DFT results

With DFT (PBEsol), we obtain for the (110) surface of NaBi in P4/mmm (9.6 Å film) a work function φ of 3.15 eV.
Calculations on a (001)-oriented surface of PdPtGeSi in P2₁/m, #11 (6.1 Å thick film) with DFT (PBEsol) yield a work function φ of 4.48 eV.
With rev-vdW-DF2, we obtain for a sheet of ScSbSe₂Te in R3m, #160 (3-layer slab) (remark: doubtful) a work function φ of 6.28 eV.
Calculations on a (001)-oriented surface of NiCoGeSi in P2₁/m, #11 (17.6 Å thick film) with DFT (PBEsol) yield a work function φ of 4.49 eV.
Calculations on a (010)-oriented surface of CuCdGe in Ima2, #46 (9.5 Å thick film) with DFT (PBE) yield a work function φ of 3.93 eV.
Calculations on the (010) surface of PtPdSi2 in Pmc21 (18.0 Å film) with WC yield a work function φ of 4.84 eV.
With r2SCAN meta-GGA, we obtain for a (100)-oriented surface of ZrCo₂Si₂ in I4/mmm, #139 (3.7 Å thick film) a work function φ of 4.62 eV.
Calculations on the (010) surface of Mg2CdZnO4 in Amm2 (4.0 Å film) with r2SCAN meta-GGA yield a work function φ of 4.87 eV.
With DFT (PBEsol), we obtain for a (112̄0)-oriented surface of Hg₂MgLi₄Ge in R3m, #160 (4.6 Å thick film) a work function φ of 3.54 eV.
With revPBE, we obtain for a (010) film of MoWNb (~9 Å thick, indexed on the ordered crystal's axes, outermost Mo replaced by Ta) a work function φ of 4.25 eV.
With AM05, we obtain for the (110) surface of zinc-blende InP in F-43m (12.5 Å film) (remark: doubtful: the run may have ended in a false, metastable or unconverged electronic or spin state) a work function φ of 5.31 eV. When it is measured, the work function is 4.45 eV (single crystal, (110) face, n-type surface).
With DFT (PBEsol), we obtain for the (010) surface of W2MoGeSi5 in Cm (4.6 Å film) a work function φ of 4.56 eV.